Computed values

r²SCAN+rVV10 gives the reaction Al(CH3)3* → Al vacancy + Al(CH3)3(g) at a top Al atom (originally bonded to 4 F and 2 O) on non-crystalline AlOF (for a reconstructed variant of the surface, lateral cell area 1.39 nm²) (remark: not checked against measurements; a state may be metastable; one site of one small amorphous model) an energy required for desorption of the etch product of 2.30 eV.
HSE06-D3(BJ)//r²SCAN+rVV10 predicts that the reaction Ni(PF3)* + 2 Cl* → Ni vacancy + NiCl2(PF3)(g) at a top Ni atom (originally bonded to 5 Cl) on (10-14) NiCl2 surface (in-plane supercell area: 1.44 nm2) (remark: not checked against measurements; another spin state is close in energy) has an energy required for desorption of the etch product of 3.38 eV.
ωB97M-V//r²SCAN+rVV10 gives the reaction La(OCH3)3* → La vacancy + La(OCH3)3(g) at a top La atom (originally bonded to 9 F) on LaF3(0001) (1.33 nm² cell) (remark: not checked against measurements) an energy required for desorption of the etch product of 6.81 eV.
rev-vdW-DF2//r²SCAN+rVV10 gives the reaction YCl2* + F* → Y vacancy + YFCl2(g) at a top Y atom (originally bonded to 3 O and 3 F) on Y2O3(111) (bixbyite, Ia-3, fluorinated surface, 3.1 F/nm²) (in-plane supercell area: 1.94 nm2) (remark: not checked against measurements; a state may be metastable) an energy required for desorption of the etch product of 7.89 eV.
HSE06-D3(BJ)//r²SCAN+rVV10 gives the reaction Y(C2H5)* + 2 F* → Y vacancy + YF2(C2H5)(g) at a top Y atom (originally bonded to 8 F) on (010) YF3 surface (in-plane supercell area: 1.66 nm2) (remark: not checked against measurements) an energy required for desorption of the etch product of 5.81 eV.
HSE06-D3(BJ)//r²SCAN+rVV10 predicts that the reaction Hf(hfac)2* + 2 F* → Hf vacancy + HfF2(hfac)2(g) at a top Hf atom (originally bonded to 6 F) on non-crystalline HfF4 (in-plane supercell area: 1.39 nm2) (remark: not checked against measurements; a state may be metastable; one site of one small amorphous model) has an energy required for desorption of the etch product of 2.85 eV.
rev-vdW-DF2//r²SCAN+rVV10 predicts that the reaction Hf(CF3COO)* + 3 F* → Hf vacancy + HfF3(CF3COO)(g) at a top Hf atom (originally bonded to already come out onto the surface, 6.3 Å from its site, and has 6 F) on fluorinated monoclinic HfO2(-111), with 18.3 F per nm² (in a rebuilt form of the surface, 1.31 nm² cell) (remark: not checked against measurements; the surface has many rebuilt forms, and lower ones may exist; the surface is metastable, as it has a lower form) has an energy required for desorption of the etch product of 2.35 eV.
ωB97M-V//r²SCAN+rVV10 predicts that the reaction Hf(CO)2* + 4 F* → Hf vacancy + HfF4(CO)2(g) at a top Hf atom (originally bonded to already come out onto the surface, 6.3 Å from its site, and has 6 F) on fluorinated (-111) surface of monoclinic HfO2 with 18.3 F atoms per nm² (for a reconstructed variant of the surface, lateral cell area 1.31 nm²) (remark: not checked against measurements; the surface has many rebuilt forms, and lower ones may exist; the surface is metastable, as it has a lower form) has an energy required for desorption of the etch product of 3.12 eV.
ωB97M-V//r²SCAN+rVV10 predicts that the reaction ZrBr4* → Zr vacancy + ZrBr4(g) at a top Zr atom (originally bonded to 6 F) on β-ZrF4 (100) surface (in-plane supercell area: 1.54 nm2) (remark: not checked against measurements; a state may be metastable) has an energy required for desorption of the etch product of 2.09 eV.
r²SCAN+rVV10 predicts that the reaction Ir(acac)* → Ir(acac)(g) at the added Ir atom (originally bonded to 3 Ir) on Ir(111) surface with an adatom (in-plane supercell area: 1.59 nm2) (remark: not checked against measurements) has an energy required for desorption of the etch product of 5.68 eV.
HSE06-D3(BJ)//r²SCAN+rVV10 gives the reaction Al(Me2amd)3* → Al vacancy + Al(Me2amd)3(g) (Me2amd = N,N'-dimethylacetamidinate) at a top Al atom (originally bonded to 5 F) on α-AlF3(01-12), five-coordinated site (in-plane supercell area: 1.92 nm2) (remark: not checked against measurements; a state may be metastable) an energy required for desorption of the etch product of 4.09 eV.
HSE06-D3(BJ)//r²SCAN+rVV10 predicts that the reaction Sc(HCOO)* + 2 F* → Sc vacancy + ScF2(HCOO)(g) at a top Sc atom (originally bonded to 5 F) on five-coordinate site of ScF3(100) (in-plane supercell area: 1.62 nm2) (remark: not checked against measurements; the vacancy's form may be peculiar to r2SCAN+rVV10) has an energy required for desorption of the etch product of 6.19 eV.
rev-vdW-DF2//r²SCAN+rVV10 predicts that the reaction In(hfac)* + 2 F* → In vacancy + InF2(hfac)(g) at a top In atom (originally bonded to 6 F) on (01-12) InF3 surface (in-plane supercell area: 1.17 nm2) (remark: not checked against measurements) has an energy required for desorption of the etch product of 3.83 eV.
r²SCAN+rVV10 gives the reaction Co(PF3)3* → Co(PF3)3(g) at the added Co atom (originally bonded to 3 Co) on Co(0001) surface with an adatom (in-plane supercell area: 1.31 nm2) (remark: not checked against measurements; a state may be metastable) an energy required for desorption of the etch product of 4.18 eV.
RPBE//r²SCAN+rVV10 gives the reaction InCl3(NH3)2* + 3 H* (on O) → In vacancy holding 3 H + InCl3(NH3)2(g) at a top In atom (originally bonded to 5 O) on clean In2O3(111) surface of the bixbyite phase (in-plane supercell area: 1.78 nm2) (remark: not checked against measurements) an energy required for desorption of the etch product of 1.13 eV.
r²SCAN+rVV10 gives the reaction Zn(OH)* + F* → Zn vacancy + ZnF(OH)(g) at a top Zn atom (originally bonded to 4 F and 1 O) on F-terminated wurtzite ZnO(10-10) with 11.9 F/nm² (in-plane supercell area: 1.34 nm2) (remark: not checked against measurements; the surface is metastable, as it has a lower form) an energy required for desorption of the etch product of 3.04 eV.